Computed values

ThW$_2$Si$_2$C(001) (P4/mmm) was studied in the study of adsorption in HSE06 (starting from r2SCAN's structures), where its O adsorption energy (HSE06) equals -1.99 eV.
Within the study of adsorption in HSE06 (starting from r2SCAN's structures), Hf$_2$TiN(103) (Immm) is found to have an O adsorption energy (HSE06) of -3.31 eV.